Computed values

PBEsol on HSE06 geometries gives the v_Mg-N_O associate in B1 magnesia (charge -2, spin 1/2, about C4v symmetry, nucleus: Mg with 5 O at 2.07 to 2.11 Å and 1 N at 2.10 Å, 2.1 Å from the atom with the most spin) a ²⁵Mg nuclear quadrupole coupling constant of 0.24 MHz and an integrated spin magnetization in the atom's Voronoi volume of 0.052 electrons.